Computed values

Formula; Symmetry; Case; Functional; Remark; Result
NbP2Ta; Cm; -; r2SCAN meta-GGA; -; mean atomic volume 16 A^3/atom
O8SiSn3; C2; constrained to the SiGe3O8 lattice; DFT (PBEsol); -; "avg. NN distance rNN 1.821 angstrom; ⟨d⟩ from the Sn site to its 4 NNs 1.955 angstrom"
Al2LuO6Y; I-42m; -; DFT (PBE); -; "D_calc 6.815 g/cm^3; avg. NN distance rNN 1.963 angstrom; a-axis lattice constant 5.218 angstrom; unit-cell edge length c 7.406 angstrom; ⟨d⟩ from the Y site to its 12 NNs 2.630 angstrom"
Al2InN4Sc; P3m1; (10-10) in-plane biaxial strain of -2%; HSE06 hybrid DFT; -; calculated minimum vertical band gap 2.723 eV
AlGaN2; R3m; +6.75% shear, axes [11-20] and [1-100]; PBE0@PBE; -; calculated electronic band gap 4.4 eV
FeNbO6Pb2; P4/mmm; under biaxial strain of +2.4% in the (001) plane, other dimensions fixed; DFT (PBE); "not the ground state; doubtful"; "DOS within ~0.2 eV of EF 0.246 states/eV per atom; strain energy Es 15.60 meV per atom"
NbP; I41md; uniaxial strain ∥ [110]: -3%; DFT (PBEsol); -; lowest optical-branch frequency at the BZ center (negative for an imaginary mode) 187.1 cm-1
O8Si3Sn; P3; -; revPBE; -; electron band mass 0.78 m₀
Al2PSb; R-3m; -; DFT (PBEsol); -; formation enthalpy -0.2 eV atom⁻¹
CdPbPt; P-42m; -; DFT (PBE); -; "D_calc 11.73 g/cm^3; avg. NN distance rNN 2.860 angstrom; a-axis lattice constant 6.646 angstrom; unit-cell edge length c 6.600 angstrom"
P2Pd; I4/mmm; -; r²SCAN+rVV10; -; lowest optical-branch frequency at the BZ center (negative for an imaginary mode) -233.6 cm-1
3C-CGe; -; -; DFT-LDA; -; formation enthalpy 0.4 eV atom⁻¹
wurtzite GeSi; -; -; vdW-DF-cx; -; lowest optical-branch frequency at the BZ center (negative for an imaginary mode) 63.55 cm-1
AsGa4Sb3; P3m1; -; rSCAN; -; DOS within ~0.2 eV of EF 0.026 states/eV per atom
CaO2Sr; R-3m; uniaxial strain ∥ [0001]: +2.4%; DFT (PBE); -; calculated electronic band gap 3.4 eV
BrClH4NiO2; Cm; -; DFT (PBE); -; magnetic moment 0.2 Bohr magnetons per atom